Calculated properties

The Al-Ag pair (Al_Zn–Ag_Zn) in wurtzite ZnO (charge +1, spin 1/2, about C1 symmetry, nucleus: Zn with 4 O at 1.95 to 2.03 Å, 3.35 Å from the atom with the most spin) was studied in DD-PBE0 on HSE06 geometries, where its ⁶⁷Zn electric quadrupole coupling e²qQ/h equals 8.21 MHz and its Voronoi atomic spin population ρ equals 0.005 electrons.